First-principles data

Na4H4TeS3 (Cm) by MACE-MPA-0+D3(BJ) (machine-learned potential) → E_form -0.56 eV per atom
hcp Ru, uniaxial ε_[0001] = +3%, ε⊥ = 0 by r2SCAN meta-GGA → electronic density of states near the Fermi level (within about 0.2 eV) 0.821 states/eV per atom, ⟨vF⟩ 6.508 10⁵ m/s, applied uniaxial stress (σ > 0 for tension) 18.75 GPa